DFT results

compound	symmetry	functional	formation energy [eV per atom]
HfHgS2	P3m1	PET-OMat-S (machine-learned potential)	-1.18